Simulation summary

Crystal, Space group, Method, Remark, Result
monoclinic LuO4Ta, #14, r²SCAN+SOC, -, magnitude of the valence-band spin splitting 0.00 meV; valence-band linear Rashba/Dresselhaus spin-splitting coefficient 0.00 eV Å; conduction-electron spin splitting 0.00 meV; spin-splitting strength α in the conduction band 0.00 eV Å
tetragonal Ga2PdYZn, #119, DFT (r2SCAN), -, modulus of rigidity 34.3 GPa; modulus of elasticity 92.6 GPa; Poisson ratio (ν) 0.35; D_calc 7.35 g cm⁻³; modulus of hydrostatic compression 102 GPa; universal anisotropy 0.26
triclinic C24H36N2O6, #2, r²SCAN+rVV10, -, effective electron mass at 8° to the c direction 1.9 mₑ; effective electron mass at 14° to the [1−10] direction 4.4 mₑ; effective electron mass at 10° to the [110] direction 42 mₑ
ScWCr4, F-43m, DFT (r2SCAN), -, colour parameter L* 85; a* 0.00; CIE b* 2; chroma in the CIE L*a*b* colour space 2
monoclinic AgCa3Mg, #11, DFT (r2SCAN), -, plasma energy ħω_p 3.55 eV; √⟨v_F²⟩ 4.57 ×10⁵ m/s; resistivity–mean free path product (ρλ) 19.2 ×10⁻¹⁶ Ω m²; lowest free-carrier plasma energy 2.90 eV; largest principal plasma frequency 4.27 eV; ρλ along the most favorable axis 14.0 ×10⁻¹⁶ Ω m²
trigonal Br6CaCsDy, #163, r²SCAN+rVV10 shifted to the HSE06 gap, 4f levels left out, direct absorption edge (α = 1 μm⁻¹) 6.00 eV; calculated E_onset − Eg 0.02 eV; direct absorption edge (α = 10 μm⁻¹) 6.08 eV; direct contribution to the absorption coefficient at 589 nm 0.00 per μm; η_max of an ideal 0.5 μm thick solar cell (direct transitions only) 0.0 %
triclinic Cl6OS6Ta2U, #2, r²SCAN+rVV10, -, elastic modulus c44 12.5 GPa; elastic modulus c55 13.6 GPa; elastic modulus c66 8.9 GPa; elastic modulus c14 -1.5 GPa; elastic modulus c15 0.9 GPa; elastic modulus c16 -0.3 GPa
NpO2(IO3)2, P21/c, hybrid DFT (HSE06), -, calculated band gap 3.41 eV
Fe3CrSn2(PO4)6, R3, r²SCAN+U, -, E_hull 88 meV atom⁻¹; D_calc 3.74 g cm⁻³; SOC-corrected formation energy -2.188 eV atom⁻¹
Na2Mg(CO3)2, R-3, DFT (r2SCAN), -, effective mass of holes in the a–b plane 19 mₑ
Na2Co(AsO4)(CO3), P21/m, r²SCAN+U, -, effective mass of electrons 1.20 mₑ
hexagonal Ag3LaNi2, #191, DFT (r2SCAN), -, unscreened free-carrier plasma energy ħω_p 3.74 eV; smallest principal Drude plasma energy ħω_p 3.33 eV; lowest bulk plasmon energy 9.78 eV; plasmonic FOM (−Re ε/Im ε) at 633 nm 0.48; total solar absorptance of an opaque surface 34 %; T_vis of a 10 nm film 29 %